First-principles data

In₄NPAs₂ [Pm], O_P center, site fraction 1/4 | MACE-MPA-0 (machine-learned potential) | substitutional energy: -1.89 eV
wurtz-stannite Cu₂ZnSiS₄, Cr_Zn center, site fraction 1/4 | DFT (r2SCAN) | substitutional energy: 0.70 eV
Cr3Si-type Mo₃Si, Sn_Si center, site fraction 1/8 | hybrid DFT (HSE06) (remark: doubtful: it includes the strain energy of another functional's geometry) | substitutional energy: 1.85 eV
Cs₂LiTlCl₆ [Fm3̄m], Pb_Li center, site fraction 1/4 | DFT (r2SCAN) (remark: doubtful) | substitutional energy: 1.95 eV